Computed values

HSE06 hybrid DFT gives Ge on Al's site next to Sc on Al's site in wurtzite AlN [P63mc] (charge 0, spin 1/2, about C1 symmetry, nucleus: N with 3 Al at 1.88 to 1.92 Å and 1 Ge at 1.93 Å, 1.93 Å from the atom with the most spin) (remark: this charge is never the stable one) an a$_{iso}$(¹⁴N) of 51.8 MHz, a ¹⁴N dipolar HFCC A$_{dip}$ (A∥ = A$_{iso}$ + 2A_dip) of 4.61 MHz, a ¹⁴N nuclear quadrupole coupling constant of 1.71 MHz, a η$_{EFG}$ of 0.18, a net spin within the atom's Voronoi cell of 0.105 electrons and a spin-up minus spin-down s occupation in the atom's PAW sphere of 0.017 electrons.